Relaxed structures from a DFT study of Pb on Sc's site in ScAl7N8 (Cm)

They can include metastable forms and reference structures, such as a clean host or a free molecule. Learned potentials proposed many of the starting structures, and made any amorphous part.

A periodic cell (Al28N32PbSc3, net moment 1 μB), relaxed in HSE06 with forces of up to 0.26 eV/Å left:
64
Lattice="-5.0116 6.3218 5.4805 5.0116 6.3218 -5.4805 -5.0257 6.3218 -5.484" pbc="T T T"
Al 0.014 11.038 -8.194
N -0.642 9.474 -7.406
Al -2.524 9.475 -7.318
Al -2.445 12.647 -7.299
N -0.53 12.647 -7.305
N -2.647 6.325 -5.474
N 1.959 6.326 -5.463
Al -4.998 9.497 -5.452
N -3.041 9.473 -5.457
Sc 0.004 9.49 -5.491
N 2.055 9.497 -5.489
Sc -5.025 12.647 -5.482
N -2.96 12.648 -5.476
Al -4.998 15.798 -5.452
N -3.042 15.822 -5.458
Al -0.003 6.325 -5.446
N -0.527 7.843 -4.472
Al -2.401 7.917 -4.514
Al 2.495 7.924 -4.525
N -5.609 10.987 -4.504
Al -2.47 11.079 -4.538
N -0.587 11.147 -4.52
Al -2.47 14.216 -4.539
N -5.61 14.307 -4.504
N -5.674 8.075 -4.437
N -5.673 17.221 -4.439
Al 0.018 11.075 -2.761
N -3.084 4.733 -2.731
Al 0.036 4.762 -2.709
N 1.933 4.756 -2.695
Al -4.998 7.936 -2.712
N -3.085 7.918 -2.732
Al 0.036 7.89 -2.708
N 1.932 7.894 -2.695
Al -4.99 11.038 -2.747
N -3.094 11.033 -2.736
Al -4.989 14.257 -2.748
N -3.093 14.262 -2.736
N -0.724 12.647 -2.081
N -0.632 6.326 -1.922
N -5.656 9.499 -1.925
Al -7.393 12.648 -1.856
N -5.491 12.648 -1.851
Al -2.583 12.647 -1.855
Al -2.439 3.165 -1.827
N -0.523 3.156 -1.816
Al -2.516 6.326 -1.845
Al -7.538 9.498 -1.838
Al -2.441 9.486 -1.827
N -0.525 9.495 -1.815
Al -4.986 6.326 0.023
N -3.035 6.325 0.012
Sc -5.008 9.484 -0.012
N -2.957 9.476 -0.008
Pb -9.928 12.647 -0.042
Al -2.466 4.733 0.942
Al -2.466 7.918 0.94
N -5.599 7.826 0.96
Al -2.516 11.049 0.956
Al -7.413 11.056 0.967
N -5.539 11.129 1.008
Al -4.993 7.897 2.719
N -3.079 4.773 2.758
N -3.079 7.88 2.757

A periodic cell (Al28N32PbSc3, charge -1), relaxed in HSE06:
64
Lattice="-5.0116 6.3218 5.4805 5.0116 6.3218 -5.4805 -5.0257 6.3218 -5.484" pbc="T T T"
Al -0.026 11.037 -8.222
N -0.664 9.466 -7.414
Al -2.544 9.466 -7.316
Al -2.459 12.644 -7.288
N -0.545 12.644 -7.299
Al -2.544 15.822 -7.316
N 1.847 6.323 -5.464
N -3.066 9.457 -5.455
Sc -0.005 9.507 -5.498
N 2.033 9.502 -5.497
N -2.982 12.644 -5.467
N -3.066 15.831 -5.455
Al -0.217 6.322 -5.449
Al -5.039 9.456 -5.441
Al -5.039 15.832 -5.44
Al -2.377 7.907 -4.522
Al 2.435 7.896 -4.536
N -5.629 10.973 -4.523
Al -2.488 11.069 -4.536
N -0.607 11.153 -4.516
Al -2.488 14.219 -4.536
N -5.629 14.315 -4.523
N -0.496 7.916 -4.422
N -5.753 8.057 -4.439
N -5.753 17.231 -4.439
Al -4.996 11.025 -2.772
Al -4.996 14.263 -2.772
N -3.107 4.736 -2.746
Al 0.033 4.742 -2.679
N 1.919 4.756 -2.672
Al -5.037 7.929 -2.741
N -3.107 7.909 -2.745
Al 0.033 7.903 -2.679
N 1.919 7.888 -2.672
N -3.109 11.014 -2.742
Al -0.023 11.098 -2.741
N -3.109 14.275 -2.743
N -0.793 12.644 -2.053
N -5.468 12.644 -1.955
Al -2.541 6.322 -1.85
N -0.655 6.322 -1.919
N -5.676 9.5 -1.933
Al -7.373 12.644 -1.869
N -0.547 3.141 -1.802
Al -2.46 3.167 -1.83
Al -2.46 9.478 -1.83
N -0.547 9.504 -1.802
Al -2.637 12.644 -1.831
Al -5.005 6.322 0.025
N -3.053 6.322 0.013
Sc -0.022 6.322 0.007
Sc -5.017 9.46 -0.017
N -2.979 9.465 -0.017
Pb -9.869 12.644 -0.033
N -7.268 12.644 -0.016
Al -2.484 4.724 0.94
Al -2.484 7.921 0.94
Al -2.577 11.071 0.945
N -5.619 7.813 0.965
Al -7.389 11.06 0.958
N -5.507 11.051 1.058
Al -5.034 7.869 2.739
N -3.105 4.771 2.755
N -3.105 7.873 2.755

A periodic cell (Al28N32PbSc3, charge -3), relaxed in HSE06:
64
Lattice="-5.0116 6.3218 5.4805 5.0116 6.3218 -5.4805 -5.0257 6.3218 -5.484" pbc="T T T"
Al -0.034 10.984 -8.261
N -0.527 12.626 -7.355
Al -2.526 9.463 -7.297
N -0.649 9.456 -7.349
Al -2.442 12.658 -7.312
N -2.242 6.389 -5.462
Al -5.016 9.468 -5.46
N 2.083 9.495 -5.517
N -2.897 12.614 -5.487
Al -0.013 12.644 -5.498
N -2.871 15.905 -5.468
Al -0.178 6.36 -5.394
N -3.042 9.459 -5.446
Sc 0.042 9.49 -5.441
Al 2.509 7.879 -4.58
N -5.603 10.985 -4.563
Al -2.492 14.233 -4.601
Al -2.315 7.941 -4.47
N -5.659 7.986 -4.532
Al -2.471 11.071 -4.549
N -0.587 11.164 -4.547
N -5.743 17.082 -4.474
N -5.773 14.262 -4.375
N -0.433 7.93 -4.316
N -3.124 4.727 -2.766
Al -5.024 7.914 -2.796
N 2.027 7.893 -2.756
Al -5.006 11.05 -2.819
N -3.136 11.046 -2.775
Al -0.025 11.151 -2.778
N -3.125 14.284 -2.779
Al 0.048 4.742 -2.681
N 1.941 4.746 -2.679
N -3.111 7.915 -2.742
Al -5.023 14.248 -2.734
Al 0.104 7.94 -2.441
N -0.811 12.686 -2.086
N -0.718 6.241 -1.959
N -5.643 9.494 -2.009
Al -2.455 3.174 -1.861
Al -2.556 6.311 -1.859
Al -7.523 9.496 -1.864
N -0.645 9.662 -1.891
N -5.457 12.628 -1.892
Al -2.642 12.652 -1.865
N -0.544 3.142 -1.827
Al -2.498 9.516 -1.846
Al -7.367 12.656 -1.842
Sc 0.023 6.487 -0.075
Al 0.036 9.251 -0.095
Sc -5.101 9.485 -0.053
Pb -9.847 12.493 -0.082
N -3.092 6.314 -0.005
N -3.052 9.445 -0.038
N -3.118 12.63 -0.004
Al -2.438 4.746 0.91
N -5.599 7.814 0.945
Al -2.555 11.015 0.921
Al -2.559 7.908 0.957
Al -7.34 11.11 0.97
N -5.459 11.086 1.055
N -3.083 4.789 2.735
Al -5.045 7.886 2.728
N -3.14 7.876 2.796

A periodic cell (Al28N32PbSc3, charge -2, net moment 1 μB), relaxed in HSE06:
64
Lattice="-5.0116 6.3218 5.4805 5.0116 6.3218 -5.4805 -5.0257 6.3218 -5.484" pbc="T T T"
Al -0.022 11.048 -8.219
N -0.649 9.467 -7.409
Al -2.528 9.468 -7.322
Al -2.452 12.643 -7.289
N -0.538 12.647 -7.287
Al -0.208 6.319 -5.467
N 1.831 6.323 -5.476
N -3.036 9.469 -5.464
Sc -0.021 9.508 -5.484
N 2.014 9.505 -5.528
N -2.966 12.638 -5.467
N -3.006 15.794 -5.468
Al -5.001 15.914 -5.471
Al -5.025 9.413 -5.447
Al -2.413 7.874 -4.559
N -5.601 10.972 -4.559
N -5.605 14.352 -4.553
Al 2.43 7.898 -4.546
Al -2.462 11.071 -4.533
N -0.583 11.161 -4.488
Al -2.458 14.205 -4.541
N -0.507 7.904 -4.431
N -5.805 8.09 -4.424
N -5.784 17.234 -4.395
N -3.098 4.738 -2.771
Al -5.035 7.916 -2.778
N -3.103 7.905 -2.757
Al -4.982 11.02 -2.802
Al -4.986 14.279 -2.8
N -3.103 14.281 -2.759
Al 0.034 4.74 -2.678
N 1.914 4.758 -2.665
Al 0.021 7.899 -2.69
N 1.907 7.878 -2.672
N -3.096 11.016 -2.749
Al 0.014 11.112 -2.682
N -0.799 12.681 -2.069
N -5.443 12.648 -2.002
Al -2.534 6.324 -1.868
N -0.653 6.317 -1.926
Al -7.53 9.491 -1.858
N -5.651 9.501 -1.948
Al -7.346 12.623 -1.908
N -0.545 3.145 -1.812
Al -2.459 3.168 -1.847
Al -2.456 9.472 -1.843
N -0.558 9.486 -1.822
Al -2.629 12.654 -1.835
Pb -9.759 12.57 -0.083
N -7.202 12.618 -0.063
Al -4.982 6.317 0.035
N -3.031 6.325 -0.002
Sc -0.007 6.34 -0.003
Sc -5.017 9.454 -0.03
N -2.982 9.473 -0.028
Al -2.457 4.71 0.904
Al -2.459 7.936 0.919
Al -7.374 11.044 0.923
Al -2.583 11.079 0.945
N -5.589 7.809 0.965
N -5.489 11.043 1.057
N -3.06 4.753 2.707
Al -5.018 7.878 2.743
N -3.082 7.874 2.739

A periodic cell (Al28N32PbSc3, charge +1), relaxed in DD-RSH-CAM:
64
Lattice="-5.0116 6.3218 5.4805 5.0116 6.3218 -5.4805 -5.0257 6.3218 -5.484" pbc="T T T"
Al 0.026 11.04 -8.189
N -0.638 9.484 -7.421
Al -2.521 9.482 -7.326
Al -2.449 12.643 -7.304
N -0.53 12.643 -7.311
Al -2.521 15.805 -7.326
N -2.868 6.321 -5.479
Al 0.033 6.321 -5.451
N 1.978 6.321 -5.464
Al -4.986 9.51 -5.465
N -3.038 9.474 -5.464
Sc -0.012 9.487 -5.491
N 2.051 9.485 -5.483
N -2.964 12.643 -5.482
Al -4.986 15.776 -5.465
N -3.038 15.813 -5.464
N -0.565 7.815 -4.496
Al -2.431 7.915 -4.517
Al 2.503 7.922 -4.532
N -5.629 8.026 -4.478
N -5.609 10.972 -4.499
Al -2.472 11.082 -4.539
N -0.589 11.151 -4.499
Al -2.472 14.205 -4.539
N -5.609 14.315 -4.499
N -5.629 17.26 -4.478
Al 0.034 11.057 -2.758
N -3.082 4.729 -2.732
Al 0.03 4.766 -2.728
N 1.934 4.754 -2.718
Al -4.985 7.925 -2.709
N -3.082 7.914 -2.732
Al 0.03 7.877 -2.728
N 1.934 7.889 -2.718
Al -4.989 11.035 -2.742
N -3.084 11.044 -2.729
N -3.084 14.242 -2.729
Al -4.989 14.252 -2.742
N -0.653 12.643 -1.983
N -0.628 6.321 -1.928
N -5.65 9.481 -1.941
Al -7.419 12.643 -1.863
Al -2.44 3.159 -1.824
N -0.523 3.157 -1.821
Al -2.509 6.321 -1.841
Al -2.44 9.484 -1.824
N -0.523 9.486 -1.822
N -5.522 12.643 -1.827
Al -2.565 12.643 -1.849
Al -4.985 6.321 0.029
N -3.032 6.322 0.014
Sc -0.007 6.321 0.003
Sc -5.023 9.478 -0.011
N -2.96 9.48 -0.002
Pb -9.998 12.643 -0.017
Al -2.465 4.727 0.94
Al -2.465 7.916 0.94
Al -2.508 11.042 0.949
N -5.601 7.814 0.982
Al -7.443 11.049 0.963
N -5.576 11.15 0.984
Al -4.978 7.907 2.723
N -3.076 4.761 2.76
N -3.076 7.882 2.76

A periodic cell (Al28N32PbSc3, net moment 1 μB), relaxed in DD-RSH-CAM with forces of up to 0.23 eV/Å left:
64
Lattice="-5.0116 6.3218 5.4805 5.0116 6.3218 -5.4805 -5.0257 6.3218 -5.484" pbc="T T T"
Al 0.013 11.038 -8.196
N -0.641 9.475 -7.407
Al -2.523 9.476 -7.319
Al -2.445 12.647 -7.299
N -0.531 12.647 -7.303
N -2.65 6.325 -5.473
N 1.959 6.325 -5.463
Al -4.998 9.494 -5.45
N -3.039 9.474 -5.457
Sc 0.005 9.49 -5.49
N 2.056 9.496 -5.489
Sc -5.024 12.647 -5.482
N -2.958 12.648 -5.476
Al -4.999 15.801 -5.451
N -3.04 15.821 -5.458
Al -0.006 6.325 -5.444
N -0.531 7.843 -4.473
Al -2.402 7.916 -4.513
Al 2.498 7.924 -4.525
N -5.608 10.985 -4.504
Al -2.467 11.081 -4.537
N -0.586 11.148 -4.518
Al -2.468 14.215 -4.537
N -5.608 14.31 -4.504
N -5.673 8.071 -4.439
N -5.672 17.225 -4.44
Al 0.018 11.077 -2.759
N -3.085 4.733 -2.73
Al 0.036 4.764 -2.712
N 1.932 4.757 -2.696
Al -5 7.935 -2.714
N -3.086 7.918 -2.731
Al 0.035 7.888 -2.712
N 1.931 7.894 -2.697
Al -4.991 11.037 -2.748
N -3.096 11.033 -2.736
Al -4.991 14.258 -2.749
N -3.095 14.262 -2.735
N -0.726 12.647 -2.079
N -0.632 6.326 -1.923
N -5.655 9.498 -1.926
Al -7.395 12.648 -1.855
N -5.495 12.648 -1.851
Al -2.583 12.647 -1.856
Al -2.437 3.165 -1.827
N -0.523 3.157 -1.817
Al -2.515 6.326 -1.846
Al -7.537 9.497 -1.84
Al -2.44 9.486 -1.827
N -0.526 9.494 -1.816
Al -4.986 6.326 0.027
N -3.033 6.325 0.013
Sc -5.007 9.483 -0.011
N -2.956 9.477 -0.008
Pb -9.933 12.647 -0.044
Al -2.463 4.731 0.941
Al -2.463 7.919 0.94
N -5.598 7.826 0.962
Al -2.513 11.049 0.956
Al -7.414 11.057 0.967
N -5.542 11.13 1.008
Al -4.993 7.895 2.721
N -3.079 4.772 2.757
N -3.078 7.881 2.756

A periodic cell (Al28N32PbSc3, charge -1), relaxed in DD-RSH-CAM with forces of up to 0.11 eV/Å left:
64
Lattice="-5.0116 6.3218 5.4805 5.0116 6.3218 -5.4805 -5.0257 6.3218 -5.484" pbc="T T T"
Al -0.026 11.037 -8.223
N -0.663 9.466 -7.414
Al -2.543 9.466 -7.316
Al -2.46 12.644 -7.288
N -0.547 12.644 -7.299
Al -2.543 15.821 -7.316
N 1.85 6.323 -5.464
N -3.063 9.458 -5.455
Sc -0.005 9.507 -5.497
N 2.033 9.501 -5.497
N -2.982 12.644 -5.467
N -3.063 15.83 -5.455
Al -0.224 6.322 -5.446
Al -5.039 9.456 -5.44
Al -5.039 15.832 -5.439
Al -2.376 7.903 -4.523
Al 2.438 7.897 -4.535
N -5.629 10.971 -4.523
Al -2.486 11.071 -4.535
N -0.607 11.154 -4.514
Al -2.486 14.217 -4.535
N -5.629 14.316 -4.523
N -0.498 7.916 -4.421
N -5.753 8.056 -4.44
N -5.753 17.232 -4.439
Al -4.997 11.025 -2.773
Al -4.998 14.263 -2.773
N -3.107 4.736 -2.746
Al 0.032 4.743 -2.681
N 1.917 4.756 -2.673
Al -5.037 7.93 -2.743
N -3.107 7.908 -2.745
Al 0.032 7.902 -2.681
N 1.918 7.889 -2.673
N -3.11 11.014 -2.742
Al -0.022 11.1 -2.741
N -3.111 14.274 -2.743
N -0.794 12.644 -2.051
N -5.47 12.644 -1.957
Al -2.539 6.322 -1.852
N -0.654 6.322 -1.919
N -5.675 9.5 -1.934
Al -7.372 12.644 -1.867
N -0.548 3.141 -1.802
Al -2.46 3.166 -1.83
Al -2.46 9.478 -1.83
N -0.548 9.504 -1.802
Al -2.636 12.644 -1.832
Al -5.006 6.322 0.027
N -3.052 6.322 0.012
Sc -0.022 6.322 0.007
Sc -5.017 9.46 -0.016
N -2.979 9.465 -0.016
Pb -9.881 12.644 -0.033
N -7.262 12.644 -0.017
Al -2.482 4.722 0.94
Al -2.482 7.922 0.939
Al -2.574 11.07 0.945
N -5.619 7.812 0.966
Al -7.388 11.063 0.957
N -5.51 11.051 1.06
Al -5.034 7.867 2.739
N -3.104 4.77 2.754
N -3.104 7.874 2.754

A periodic cell (Al28N32PbSc3, charge -2, net moment 1 μB), relaxed in DD-RSH-CAM:
64
Lattice="-5.0116 6.3218 5.4805 5.0116 6.3218 -5.4805 -5.0257 6.3218 -5.484" pbc="T T T"
Al -0.023 11.047 -8.22
N -0.649 9.467 -7.41
Al -2.527 9.469 -7.322
Al -2.453 12.644 -7.288
N -0.541 12.646 -7.287
Al -0.213 6.319 -5.463
N 1.834 6.324 -5.476
N -3.034 9.47 -5.464
Sc -0.02 9.508 -5.484
N 2.015 9.505 -5.528
N -2.966 12.639 -5.466
N -3.003 15.793 -5.467
Al -5.002 15.913 -5.472
Al -5.026 9.414 -5.447
Al -2.41 7.872 -4.559
N -5.601 10.971 -4.557
N -5.605 14.352 -4.553
Al 2.433 7.9 -4.545
Al -2.461 11.073 -4.532
N -0.583 11.161 -4.488
Al -2.457 14.205 -4.539
N -0.508 7.904 -4.431
N -5.804 8.09 -4.424
N -5.784 17.233 -4.395
N -3.099 4.738 -2.771
Al -5.035 7.918 -2.778
N -3.103 7.904 -2.757
Al -4.983 11.02 -2.802
Al -4.987 14.279 -2.8
N -3.105 14.281 -2.759
Al 0.034 4.74 -2.681
N 1.913 4.758 -2.665
Al 0.021 7.898 -2.693
N 1.905 7.879 -2.672
N -3.098 11.016 -2.749
Al 0.014 11.113 -2.683
N -0.8 12.68 -2.07
N -5.446 12.648 -2.003
Al -2.533 6.324 -1.869
N -0.651 6.317 -1.926
Al -7.529 9.491 -1.858
N -5.65 9.501 -1.948
Al -7.345 12.623 -1.905
N -0.546 3.145 -1.813
Al -2.458 3.167 -1.847
Al -2.456 9.472 -1.843
N -0.56 9.485 -1.823
Al -2.628 12.654 -1.837
Pb -9.769 12.57 -0.082
N -7.199 12.619 -0.063
Al -4.984 6.317 0.036
N -3.03 6.325 -0.003
Sc -0.006 6.339 -0.003
Sc -5.016 9.454 -0.028
N -2.981 9.473 -0.028
Al -2.455 4.709 0.905
Al -2.456 7.937 0.919
Al -7.373 11.047 0.922
Al -2.58 11.077 0.946
N -5.589 7.807 0.966
N -5.492 11.043 1.058
N -3.059 4.753 2.706
Al -5.018 7.876 2.742
N -3.082 7.875 2.738

A periodic cell (Al28N32PbSc3, charge -3), relaxed in DD-RSH-CAM:
64
Lattice="-5.0116 6.3218 5.4805 5.0116 6.3218 -5.4805 -5.0257 6.3218 -5.484" pbc="T T T"
Al -0.034 10.985 -8.262
N -0.649 9.457 -7.351
N -0.53 12.627 -7.353
Al -2.526 9.464 -7.297
Al -2.443 12.658 -7.31
N -2.237 6.386 -5.462
Al -5.017 9.469 -5.46
N 2.082 9.496 -5.518
N -2.899 12.614 -5.485
Al -0.011 12.643 -5.495
N -2.863 15.901 -5.466
Al -0.184 6.359 -5.392
N -3.04 9.461 -5.445
Sc 0.041 9.491 -5.442
Al 2.51 7.881 -4.578
N -5.603 10.988 -4.564
Al -2.486 14.231 -4.597
Al -2.315 7.936 -4.473
N -5.66 7.99 -4.53
Al -2.468 11.073 -4.548
N -0.586 11.166 -4.546
N -5.746 17.09 -4.472
N -5.77 14.262 -4.375
N -0.438 7.93 -4.319
N -3.124 4.727 -2.766
Al -5.023 7.915 -2.796
N 2.026 7.892 -2.756
Al -5.007 11.05 -2.819
N -3.139 11.047 -2.776
Al -0.027 11.152 -2.779
N -3.127 14.283 -2.777
Al 0.045 4.74 -2.685
N 1.938 4.745 -2.677
N -3.11 7.913 -2.743
Al -5.025 14.247 -2.734
Al 0.101 7.94 -2.449
N -0.812 12.686 -2.086
N -0.716 6.237 -1.957
N -5.641 9.494 -2.009
Al -2.454 3.174 -1.86
Al -2.553 6.309 -1.86
Al -7.521 9.494 -1.863
N -0.648 9.663 -1.894
N -5.461 12.628 -1.895
Al -2.641 12.652 -1.867
N -0.545 3.14 -1.827
Al -2.498 9.517 -1.848
Al -7.367 12.654 -1.839
Sc 0.024 6.486 -0.075
Al 0.03 9.256 -0.096
Sc -5.099 9.484 -0.051
Pb -9.859 12.497 -0.082
N -3.09 6.314 -0.006
N -3.049 9.445 -0.038
N -3.114 12.631 -0.004
Al -2.437 4.745 0.91
N -5.597 7.812 0.947
Al -2.556 11.014 0.923
Al -2.553 7.908 0.958
Al -7.338 11.11 0.967
N -5.461 11.086 1.056
N -3.082 4.787 2.734
Al -5.043 7.884 2.729
N -3.138 7.877 2.795

A periodic cell (Al28N32PbSc3, charge -3, net moment 2 μB), relaxed in DD-RSH-CAM with forces of up to 0.23 eV/Å left:
64
Lattice="-5.0116 6.3218 5.4805 5.0116 6.3218 -5.4805 -5.0257 6.3218 -5.484" pbc="T T T"
Al -0.005 11.074 -8.263
N -0.636 9.479 -7.418
Al -2.51 9.477 -7.329
Al -2.449 12.643 -7.275
N -0.54 12.643 -7.268
Al -0.2 6.322 -5.452
N 1.817 6.321 -5.467
Al -5.003 9.375 -5.453
N -2.996 9.49 -5.456
Sc -0.026 9.508 -5.488
N 2.005 9.498 -5.513
Sc -5.021 12.643 -5.474
N -2.996 15.797 -5.456
Al -5.003 15.912 -5.453
N -2.956 12.643 -5.449
N -5.597 10.951 -4.56
N -5.597 14.336 -4.56
Al -2.395 7.881 -4.541
Al 2.419 7.896 -4.532
Al -2.443 11.082 -4.512
N -0.566 11.158 -4.487
Al -2.443 14.205 -4.512
N -0.492 7.914 -4.409
N -5.83 8.107 -4.398
N -5.829 17.179 -4.398
Al -5.016 7.891 -2.783
Al -4.994 11.005 -2.8
Al -4.994 14.282 -2.8
N -3.076 4.726 -2.728
Al 0.022 4.736 -2.67
N 1.901 4.766 -2.651
N -3.076 7.917 -2.728
Al 0.022 7.907 -2.67
N 1.901 7.877 -2.651
N -3.115 11.002 -2.746
Al 0.01 11.125 -2.673
N -3.115 14.285 -2.746
N -0.85 12.643 -2.1
N -5.445 12.643 -2.018
Al -2.525 6.322 -1.854
N -0.646 6.321 -1.909
N -5.647 9.486 -1.937
Al -7.36 12.643 -1.895
N -0.546 3.143 -1.804
Al -2.451 3.16 -1.826
Al -7.522 9.488 -1.849
Al -2.451 9.483 -1.826
N -0.547 9.501 -1.804
Al -2.641 12.643 -1.834
N -7.139 12.643 -0.064
N -3.024 6.321 0.009
Sc -5.038 9.457 -0.008
N -3.007 9.467 -0.032
Pb -9.676 12.643 -0.013
Al -4.978 6.322 0.053
Al -2.45 4.697 0.913
Al -2.451 7.946 0.913
Al -7.407 11.083 0.94
Al -2.593 11.068 0.948
N -5.578 7.807 0.994
N -5.503 11.05 1.072
N -3.057 4.75 2.717
N -3.056 7.892 2.717
Al -5.001 7.84 2.807
